First-principles data

SrLa2O4 (Fd-3m, No. 227) by HSE → formation energy per atom -3.25 eV per atom